Simulation summary

r2SCAN+rVV10//rev-vdW-DF2 gives the reaction Al(CH3CH(CH3)O)(C2H5)* → Al(C2H5)* + CH3CH(CH3)O* on Al-terminated Al3Ti(110) (remark: the same calculation in rev-vdW-DF2 missed its lab check; the saddle has no imaginary mode on a rigid slab) an activation barrier from the adsorbed reactant of 0.57 eV.
rev-vdW-DF2 gives the reaction RhCp(CO)2* → Rh(cyclo[CCHCHCHCH])(CO)2* + H* on Rh(111) precovered with 5.7 CO per nm² (slab cell with a surface area of 1.57 nm²) (remark: this method missed its lab check on clean surfaces' barriers; the barrier may be too high, as the path starts above the reactants' lowest state) an activation barrier from the adsorbed reactant of 0.80 eV, a reverse activation barrier from the separately adsorbed products of 1.27 eV and an energy of the transition state relative to the gas-phase reactant of -2.59 eV.
rev-vdW-DF2 predicts that CH3NH_ads → CH2NH_ads + H_ads on aluminum-terminated RuAl(100) (remark: this method missed its lab check) has an activation barrier from the adsorbed reactant of 1.33 eV.
optB88-vdW//rev-vdW-DF2 predicts that the formation of Al(CH3CH(CH3)O)* and one Cl adatom from Al(CH3CH(CH3)O)Cl* on the Al-terminated (110) surface of γ-phase TiAl (remark: the same calculation in rev-vdW-DF2 missed its lab check) has an activation barrier from the adsorbed reactant of 0.87 eV.
optB88-vdW//rev-vdW-DF2 predicts that the dissociation of RuO(chd)* into RuO* and chd* on Ru(0001) (chd: 1,3-cyclohexadiene) (remark: the same calculation in rev-vdW-DF2 missed its lab check; the barrier may be far too high, as the path may not begin at the reactant's lowest pose; only an estimate, as no saddle converged) has an activation barrier from the adsorbed reactant of 1.49 eV.
optB88-vdW//rev-vdW-DF2 predicts that the reaction MoCp(CO)2(NO)* → MoCp(CO)2* + NO* on Mo(110) precovered with 11.4 H per nm² (slab cell with a surface area of 1.75 nm²) (remark: the same calculation in rev-vdW-DF2 missed its lab check on clean surfaces' barriers; an adsorbed state may be short-lived; only an estimate, as no saddle converged) has an activation barrier from the adsorbed reactant of 0.63 eV.
rev-vdW-DF2 predicts that the elementary step CH3OH* → CH3O* + H* on F-covered Ir(111) with 13.6 preadsorbed F atoms per nm² (slab cell with a surface area of 1.03 nm²) (remark: this method missed its lab check on clean surfaces' barriers) has an activation barrier from the adsorbed reactant of 1.71 eV, a reverse activation barrier from the separately adsorbed products of 0.58 eV and an energy of the transition state less that on the clean surface, both relative to the gas of -0.26 eV.
optB88-vdW//rev-vdW-DF2 predicts that the dissociation of adsorbed SiH3SiH2 into adsorbed SiH3 and SiH2 on the Si-terminated Mo5Si3(110) surface (remark: the same calculation in rev-vdW-DF2 missed its lab check) has an activation barrier from the adsorbed reactant of 0.62 eV.